| Compound | Symmetry | Theory | Result |
|---|---|---|---|
| Ba3Pt7Sn2 | R-3m | DFT (r2SCAN) | (ρλ)_max (worst transport axis) 42.1 ×10⁻¹⁶ Ω m² |
| Sr2CuGe2Si | Fmmm | DFT (r2SCAN) | (ρλ)_max (worst transport axis) 138 ×10⁻¹⁶ Ω m² |
| MgTi2 | Cmcm | DFT (r2SCAN) | (ρλ)_max (worst transport axis) 81.3 ×10⁻¹⁶ Ω m² |
| CuGe2SiP4 | I-42m | DFT (r2SCAN) | (ρλ)_max (worst transport axis) 26.2 ×10⁻¹⁶ Ω m² |
| Sc3CrB7 | Cmcm | DFT (r2SCAN) | (ρλ)_max (worst transport axis) 119 ×10⁻¹⁶ Ω m² |
| La3Al4Ge6 | P-3m1 | DFT (r2SCAN) | (ρλ)_max (worst transport axis) 267 ×10⁻¹⁶ Ω m² |
| BaMgRuP | P4/nmm | r2SCAN+rVV10 | (ρλ)_max (worst transport axis) 126 ×10⁻¹⁶ Ω m² |
| Y3ZrPd12 | P4/mmm | DFT (r2SCAN) | (ρλ)_max (worst transport axis) 26.4 ×10⁻¹⁶ Ω m² |
| TmAgGe | P-62m | DFT (r2SCAN) | (ρλ)_max (worst transport axis) 218 ×10⁻¹⁶ Ω m² |
| Mo2Rh5Ir | Amm2 | DFT (r2SCAN) | (ρλ)_max (worst transport axis) 10.3 ×10⁻¹⁶ Ω m² |
| Hf3Ni4As4 | Pm | DFT (r2SCAN) | (ρλ)_max (worst transport axis) 199 ×10⁻¹⁶ Ω m² |
| Mn3FeTe6 | R3 | DFT (r2SCAN) | (ρλ)_max (worst transport axis) 49.4 ×10⁻¹⁶ Ω m²; current spin polarisation P 76 % |
| Sr3Pt2Au | Cmmm | DFT (r2SCAN) | (ρλ)_max (worst transport axis) 24.0 ×10⁻¹⁶ Ω m² |
| Mg2Pt2ZnSi | Ibam | DFT (r2SCAN) | (ρλ)_max (worst transport axis) 23.8 ×10⁻¹⁶ Ω m² |
| ordered ScSb0.8As0.2 | I4/mmm | DFT (r2SCAN) | (ρλ)_max (worst transport axis) 63.1 ×10⁻¹⁶ Ω m² |
| Zn2NiPaO6 | C2/c | r2SCAN+U | (ρλ)_max (worst transport axis) 756 ×10⁻¹⁶ Ω m²; current spin polarisation P 100 % |
| Ca10Bi4O3 | I4/mmm | r2SCAN+rVV10 | (ρλ)_max (worst transport axis) 297 ×10⁻¹⁶ Ω m² |
| La3IrGa3Si2 | P-62m | DFT (r2SCAN) | (ρλ)_max (worst transport axis) 48.4 ×10⁻¹⁶ Ω m² |
| Hf3Zr3MnBi2 | P-62m | DFT (r2SCAN) | (ρλ)_max (worst transport axis) 166 ×10⁻¹⁶ Ω m² |
| LaSc5In6 | Immm | DFT (r2SCAN) | (ρλ)_max (worst transport axis) 29.0 ×10⁻¹⁶ Ω m² |
| TbCoSi3 | I4mm | DFT (r2SCAN) | (ρλ)_max (worst transport axis) 19.8 ×10⁻¹⁶ Ω m² |
| Ti6C4P | Cmcm | DFT (r2SCAN) | (ρλ)_max (worst transport axis) 74.9 ×10⁻¹⁶ Ω m² |
| LiEu2H4 | I4/mmm | DFT (r2SCAN) | (ρλ)_max (worst transport axis) 33.7 ×10⁻¹⁶ Ω m²; current spin polarisation P 100 % |
| Sc2InGe2 | P4/mbm | DFT (r2SCAN) | (ρλ)_max (worst transport axis) 19.4 ×10⁻¹⁶ Ω m² |
| Ba3SrMg2 | P4mm | DFT (r2SCAN) | (ρλ)_max (worst transport axis) 166 ×10⁻¹⁶ Ω m² |
| Ta4FeGe | P4/mcc | DFT (r2SCAN) | (ρλ)_max (worst transport axis) 38.8 ×10⁻¹⁶ Ω m² |
| Ca3Pd2Sb2 | Pbcm | DFT (r2SCAN) | (ρλ)_max (worst transport axis) 182 ×10⁻¹⁶ Ω m² |
| Mg4In2Ga5 | P2/m | DFT (r2SCAN) | (ρλ)_max (worst transport axis) 13.5 ×10⁻¹⁶ Ω m² |
| Pt3CuGa | C2/c | DFT (r2SCAN) | (ρλ)_max (worst transport axis) 16.1 ×10⁻¹⁶ Ω m² |
| As4Te3 | R-3m | r2SCAN+rVV10 | (ρλ)_max (worst transport axis) 337 ×10⁻¹⁶ Ω m² |
| Li2SbSe3 | C2/m | DFT (r2SCAN) | (ρλ)_max (worst transport axis) 46.1 ×10⁻¹⁶ Ω m² |
| Y2AuZn | Pm | DFT (r2SCAN) | (ρλ)_max (worst transport axis) 38.0 ×10⁻¹⁶ Ω m² |